r²SCAN gives the Hf-Co-Ir compound HfCo2Ir (P4/mmm, no. 123) a states at the Fermi level per eV per atom of its element (Hf 5d) of 0.28, a states at the Fermi level per eV per atom of its element (Co 3d) of 0.79 and a states at the Fermi level per eV per atom of its element (Ir 5d) of 0.39.